Computed values

Formula & Symmetry & Theory & G_VRH [GPa] & Hill Young's modulus E_H [GPa] & Stiffness matrix element C11 [GPa] & Stiffness matrix element C12 [GPa] & Stiffness matrix element C13 [GPa] & Stiffness matrix element C33 [GPa] \\
\hline
Cs₂MnCl₄Br₂ & I4/mmm & PET-OMat-S (machine-learned potential) & 4.45 & 11.44 & 17.26 & 5.43 & 5.89 & 11.66 \\
Pd2RhAl & P4/mmm & PET-OMat-S (machine-learned potential) & 62.15 & 167.0 & 220.4 & 172.1 & 140.8 & 254.4 \\